Si(110), with one H on each top Si atom, etch step (*Si)(*SiH)2SiCl + HF(g) → (*Si)(*SiH)SiClF + *SiH2 (HF breaking the Si-Si chain bond), 1.25 nm² cell / RPBE//r2SCAN+rVV10 (remark: not checked against measurements) / adsorption energy ΔE_ads of the unreacted species (more negative = more strongly bound): -0.07 eV / ΔE (separated reactants → product): 0.79 eV
the aqueous cleavage of the Si-C bond of SiF3-C6H5 (a cluster model of a low-k film, as made or after a plasma) by OH⁻, 3 further explicit waters, etchant at 1 mol/L, associative path / ωB97M-V/SMD//B3LYP-D4 (remark: this method missed its lab check; the change with temperature is unreliable) / ΔG‡ at 80 °C (maximum rise in G from the reactants or any prior minimum): 133.4 kJ/mol / log10 of the per-bond transition state theory rate in s⁻¹ at 80 °C in 1 M etchant: -6.9
the reaction Rh(acac)(cod)* → Rh(CH3C(O)CHC(CH2)O)(cod)* + H* on Rh(211) precovered with 5.6 Al per nm², 1.78 nm² cell, acac: acetylacetonate, cod: 1,5-cyclooctadiene / optB88-vdW//rev-vdW-DF2 (remark: the same calculation in rev-vdW-DF2 missed its lab check on clean surfaces' barriers) / energy of the activated complex relative to the reactant in the gas phase: -2.76 eV
cubic rhodium aluminide in Pm3̄m, iridium substitutional on aluminum / r2SCAN / net Bader charge of iridium: -0.76 e / μ(Ir): 0 μB / V_rel: 3.7 Å³ / minimum Ir-Rh distance: 2.66 Å / minimum Ir-Al distance: 2.90 Å
amorphous oxide of Ga and Zn in the atomic ratio 1:1, O atom (bonded to 2 Ga and 2 Zn; 3.68 Å from the defect) at interstitial H (charge -1; as a hydroxyl; nearest metals Ga at 2.4 Å, Zn at 2.5 Å, Zn at 2.5 Å, Ga at 2.8 Å and Ga at 3.0 Å) / LAK on r2SCAN geometries (remark: such values missed their lab check; a learned potential made the glass; metals trap two of the electrons; the sign means little, as η is near 1) / C_Q (e²qQ/h) of ¹⁷O: -3.40 MHz
hexagonal aluminium nitride in P6₃mc, P_N at an (a+c)-type threading mixed dislocation, Burgers vector b = 1/3⟨11-23⟩, ξ ∥ [0001], glide plane (11̄00), most stable core structure found, defect spacing of 10.0 Å along the dislocation line / HSE06 on r2SCAN geometries (remark: not checked against measurements) / +1/0 charge-state transition energy in the bulk crystal, away from the dislocation, referenced to the bulk valence band edge: 0.91 eV
the reaction Ir(C2H4)2(Cp)* → Ir(C2H4)(Cp)* + C2H4* on Ir(100) / harmonic transition-state theory on RPBE//rev-vdW-DF2 (remark: an adsorbate's ring lies on the surface, and has nearly left its metal) / lg(k_rev/s⁻¹) at 300 °C, site-normalised, unit coverages: -20.9
reaction Ru(tmm)(CO)3(g) + 11 H2O(g) → Ru(s) + 7 CO2(g) + 14 H2(g), tmm: trimethylenemethane / RPBE//rev-vdW-DF2 (remark: this method missed its lab check, putting depositions too far uphill) / electronic reaction energy ΔEr: 3.33 eV / ΔG_rxn (200 °C, each gas at 1 bar): -3.52 eV / ΔG_rxn (300 °C, each gas at 1 bar): -4.44 eV / ΔG_rxn (400 °C, each gas at 1 bar): -5.40 eV
amorphous In-Zn oxide (In:Zn = 2:1), Zn atom (bonded to 4 O; 2.94 Å from the defect) at an O vacancy holding two H (charge 0; as two H on metals; the missing O was bonded to 1 In and 2 Zn; nearest metals Zn at 2.0 Å, In at 2.1 Å, Zn at 2.3 Å, In at 3.4 Å and In at 3.4 Å) / HSE06 on r2SCAN geometries (remark: such values missed their lab check; a learned potential made the glass) / electric quadrupole interaction constant C_Q(⁶⁷Zn): 16.5 MHz
amorphous oxide of In and Zn in the atomic ratio 1:1, O atom (neighbours In at 2.14 Å (which has 5 O), In at 2.15 Å (4 O), In at 2.16 Å (4 O); 1.53 Å from the defect) at an O vacancy (charge +2; the missing O was bonded to 4 In; nearest metals In at 1.7 Å, In at 2.5 Å, In at 2.7 Å, In at 2.7 Å and Zn at 3.5 Å) / r2SCAN (remark: not checked against measurements; a learned potential made the glass; the structure isn't a minimum in HSE06; without the cell's charged background, about 0.2 eV higher per unit of positive charge; with the core hole its sign may differ) / O 1s XPS binding energy shift (initial-state approximation) referenced to the mean of all O sites in the defect-free film: 0.79 eV / O 1s BE shift (initial state only, same atom, defective minus pristine): 0.92 eV
rhombohedral Bi2Te3 in R-3m, interstitial Na, with the pure elements as reservoirs / rev-vdW-DF2 with HSE06 band edges (remark: a lower state may be missing; not checked against measurements) / defect formation energy with EF halfway between the VBM and CBM: -0.94 eV / stable charge state q at midgap EF: 1 e
cubic carborundum in F4̄3m, N_i at the C-terminated core of the 90° Shockley partial, Burgers vector 1/6⟨112⟩, line along ⟨110⟩, glide plane (111), core structure: glide set, with the double-period reconstruction, one defect per 12.3 Å of line / r2SCAN / nearest-neighbor distance of N at the dislocation core, charge state 0: 1.44 Å / Löwdin charge on N at the dislocation core in charge state 0: -0.72 e / Hirshfeld moment on the N atom at the dislocation core (q = 0): 0.07 μB / distance of the lowest-energy site from the dislocation core centre, charge state 0: 0.3 Å / percentage excess in Voronoi volume, in the pristine core, at its preferred site in charge state 0: -0.6 %
alpha-gallium mononitride, defect pair of a scandium substitutional on gallium and a missing gallium atom, charge -1, spin 1, about Cs symmetry, nucleus: Ga with 4 N at 1.85 to 1.98 Å, 3.31 Å from the atom with the most spin, mean of 2 alike / HSE06 / ⁶⁹Ga quadrupolar coupling constant CQ: -25.3 MHz / asymmetry of the EFG tensor: 0.32 / net unpaired spin inside the atomic Voronoi polyhedron: -0.001 electrons / s contribution to the site's PAW-sphere spin magnetisation: -0.001 electrons / p contribution to the site's PAW-sphere spin magnetisation: -0.001 electrons / integrated d spin density inside the atomic PAW sphere: 0.001 electrons
diamond (carbon), defect pair of a substitutional magnesium dopant and a substitutional oxygen dopant, charge +2, spin 1, about C3v symmetry, nucleus: C with 4 C at 1.48 to 1.55 Å, 1.48 Å from the atom with the most spin, mean of 3 alike / HSE06 / isotropic ¹³C hyperfine coupling constant: -7.71 MHz / anisotropic ¹³C HFC A_aniso (A∥ = A_iso + 2A_aniso): 1.06 MHz / net unpaired spin inside the atomic Voronoi polyhedron: 0.002 electrons / s contribution to the site's PAW-sphere spin magnetisation: -0.002 electrons / p contribution to the site's PAW-sphere spin magnetisation: -0.003 electrons
uncovered, distorted (100) face of TaN in its cubic phase, O atom (bonded to C and Si, and to Ta of the surface; O-C 1.44 Å, O-Si 1.70 Å, O-surface Ta 2.23 Å) of intact adsorbed Si(OEt)4, coverage 0.65 × 10¹⁴ cm⁻² / r2SCAN on r2SCAN+rVV10 geometries (remark: the thin slab distorts; the surface is metastable, as it has a lower form; the hole is probably overscreened in this small cell) / Bader atomic charge q(O) in the core-hole final state, hole charge counted: -0.81 e / number of electrons gained by the adsorbate on core-hole formation from Bader analysis, which overestimates the charge transfer: 0.39
individual rhodium adatom on the surface of monolayer 1T-PtS₂ / r2SCAN+rVV10 / minimum adatom–S distance in the ground-state adsorption geometry: 2.15 Å / adsorption height at the most stable site, measured from the clean surface's topmost atom: 1.07 Å / Bader partial charge at the energetically preferred site: 0.33 e / absolute Hirshfeld spin moment of the adatom at its most stable site: 0.52 μB
Cl/Ge(100)-(2×1) with Cl-Ge-Ge-Cl dimers, etch step (*Ge)2GeCl2 + HF(g) → (*Ge)GeCl2F + *GeH (HF breaking the Ge-Ge back bond; once the site has reacted with 1 Cl2), supercell cross-section 1.28 nm² / HSE06-D3(BJ)//r2SCAN+rVV10 (remark: includes the strain of a crowded layer; its k-points omit Γ, so the gap may be too wide) / calculated thin-slab energy gap before the reaction step, taking surface states into account: 1.66 eV / slab HOMO energy vs. vacuum before the reaction step: -6.68 eV / energy of the lowest unoccupied state of the initial slab, referenced to vacuum: -5.02 eV / calculated thin-slab band gap including surface states with the products adsorbed: 1.79 eV
Na solute at the Σ5(310)[001] STGB in bcc Mo, 1 solute atom per 0.78 nm² / r2SCAN (remark: this method missed its lab check) / E_seg,min (from a bulk Mo substitutional site, negative if bound): -0.68 eV
a-SiO₂ (4.1 OH/nm²), band of the antisymmetric deformation of CH3 bonded to C (mixed with the scissor of CH2 bonded to two C; 2 modes per cell) at the reacting site before the step O-H* + O-Si(nPr)Cl2* → (O)2Si(nPr)Cl* + HCl (earlier: Si(nPr)Cl3 binds at O-H and loses Cl as HCl), supercell cross-section 1.5 nm² / PBEsol (remark: such values missed their lab check in r2SCAN+rVV10; one small patch, and a learned potential made the glass) / harmonic freq. (intensity-weighted avg.): 1423 1/cm
clean TiN(100) slab, Se atom (bonded to 2 H, and to Ti of the surface) of intact adsorbed H2Se, coverage 0.86 × 10¹⁴ cm⁻² / r2SCAN+rVV10 / Se–H bond length: 1.47 Å / adsorbate–substrate bond distance d(Se–Ti): 2.81 Å / vertical distance above the highest heavy atom of the adsorbate-free surface: 2.7 Å
zinc-blende boron nitride, defect pair of a carbon substitutional on nitrogen and a carbon substitutional on nitrogen, charge -1, spin 1/2, about C2v symmetry, nucleus: C with 4 B at 1.56 to 1.62 Å, part of the defect and with the most spin, mean of 2 alike / DD-PBE0 on HSE06 geometries / isotropic ¹³C hyperfine coupling constant: 31.1 MHz / anisotropic ¹³C HFC A_aniso (A∥ = A_iso + 2A_aniso): 30.8 MHz / net unpaired spin inside the atomic Voronoi polyhedron: 0.249 electrons
hexagonal molybdenum monophosphide in P6̄m2, silicon diffusing by the vacancy mechanism, Mo-site substitutional–vacancy pair, vacancy also on the Mo site / r2SCAN (remark: not checked against measurements; a structure wasn't relaxed in its final electronic state; activation energies built on it missed their lab check) / migration barrier within the (001) plane: 3.53 eV / upper limit on the migration energy for diffusion in all three dimensions: 4.55 eV / energy of the highest solute–vacancy exchange transition state above the lowest-energy solute–vacancy pair: 3.53 eV
Ga-site Sn with added F close to the a-HfO₂/a-InGaZnO₄ interface, distance from interface 1 into the amorphous InGaZnO₄: 1.1 Å / HSE06 (remark: one site in one model) / total spin magnetisation in charge state 0: 0.00 μB
amorphous Ga-Zn oxide (Ga:Zn = 1:5), O atom (neighbours Ga at 1.85 Å (which has 5 O), Zn at 1.89 Å (4 O), Zn at 1.97 Å (4 O), Zn at 2.14 Å (4 O)), defect-free, quenched sample 6, 1 eV broadening, energy scale calibrated to ZnO's measured peak / r2SCAN with a full core hole (remark: such values missed their lab check; a learned potential made the glass) / O K-edge absorption onset at a cross section of 0.25 Mb: 532.67 eV / center of gravity of the O K-edge absorption from 528 to 548 eV: 538.86 eV / X-ray absorption peak energy Ep (O K edge, 1st of 2 peaks): 535.6 eV / E_peak (O K-edge XAS, 2nd of 2 peaks): 540.5 eV